First-principles data

DFT (r2SCAN) predicts that an O vacancy with 2 La substituting for 2 neighboring Hf near the a-HfO2/a-SiO2 interface (a-HfO2 side of interface 1, d = 5.5 Å) (remark: one site in one model; shallow levels aren't counted; includes a wider rearrangement of the stack) has a thermodynamically stable charge state with E_F at the valence band maximum of amorphous HfO2 of 0.00 e and a stable charge q with the Fermi energy at the amorphous HfO2 conduction-band edge of -2 e.